DFT results

r2SCAN meta-GGA run on indium gallium oxide In₃GaO₆ (Ia-3) finished: average phonon frequency of the In atoms = 180 1/cm, average phonon frequency of the Ga atoms = 208 1/cm, average phonon frequency of the O atoms = 438 1/cm